Computed values

Formula & Case & Theory & Remark & Hf 4f7/2 binding energy shift relative to the substrate peak [eV] & Initial-state term of ΔEB(Hf 4f7/2) relative to the substrate line [eV] & Hf 4f7/2 XPS shift due to final-state effects, measured from the substrate's own peak [eV] \\
\hline
F-terminated amorphous HfO₂ (6.7 F nm⁻²) & surface Hf atom (bonded to 7 O, and to Cl of the adsorbate; 3.8 Å below the adsorbate-free surface's top heavy atom) beside intact adsorbed BCl3, coverage 0.84 per nm² & r2SCAN ΔSCF on r2SCAN+rVV10 geometries & its lab check passed, but had no case like this; one small patch, and a learned potential made the glass; the surface is metastable, as it has a lower form; less sure for a transition metal in a compound & 0.70 & 0.76 & -0.06 \\